crystal & symmetry & case & theory & remark & result \\
\hline
Ta$_{5}$Pd$_{2}$(001) slab & I4/mmm, No. 139 & - & r2SCAN & - & r2SCAN E$_{ads}$(CH$_{4}$, molecular) -0.08 eV \\
Na$_{6}$BeO$_{4}$(0001) slab & P6$_{3}$mc, No. 186 & - & r2SCAN+rVV10 & may be polar & surface energy σ 0.80 J/m2 \\
Lu$_{2}$OsIn & P4/mmm, No. 123 & - & r2SCAN+rVV10 & - & crystal density 12.83 g/cm³; cohesive energy (E$_{coh}$) 5.62 eV per atom; DOS at E$_{F}$ 0.293 per eV per atom \\
Mg$_{5}$CdO$_{6}$ & C2/m, No. 12 & - & r2SCAN & - & crystal density 4.56 g/cm³; energy relative to competing phases 55 meV per atom; cohesive energy (E$_{coh}$) 4.85 eV per atom \\
Hf$_{3}$Sn(112) slab & I4/mmm, No. 139 & - & r2SCAN & - & surface energy σ 1.57 J/m2 \\
Lu$_{2}$WO$_{6}$(013) slab & P2/c, No. 13 & - & r2SCAN & - & NH$_{3}$ adsorption energy at a metal or metalloid cation site -1.36 eV \\
Hf$_{5}$Co$_{2}$Sb$_{2}$ & Cmcm, No. 63 & no spin & r2SCAN & - & volume per atom 19.8 A^3/atom \\
GaCrO$_{3}$ & P2$_{1}$/m, No. 11 & - & r2SCAN+U+rVV10 & - & incompressibility 152 GPa \\
Ce3Ta2N6 & I4/mmm & - & r2SCAN & - & crystal density 8.93 g/cm³; energy relative to competing phases -36 meV per atom; cohesive energy (E$_{coh}$) 6.77 eV per atom; DOS at E$_{F}$ 0.49 per eV per atom \\
Cs2RuO4 & Pnma & - & r2SCAN & - & shear modulus G 10 GPa; Young's modulus E 26 GPa \\
Co$_{4}$Au$_{5}$(301) slab & I4/mmm, No. 139 & - & r2SCAN & - & E$_{vac}$ − E$_{F}$ 4.95 eV \\
Er$_{2}$MgCu$_{2}$ & P4/mbm, No. 127 & - & r2SCAN & - & incompressibility 69 GPa \\